DFT results

At the r²SCAN+rVV10 level, LaIr3Ge2 (P6/mmm) shows a cell volume per atom of 18 Å³ per atom.
At the DFT-PBE level, ordered Sc0.5In0.5N (P3m1) (remark: without LO-TO splitting) shows a highest Γ-point phonon frequency of 545 cm-1.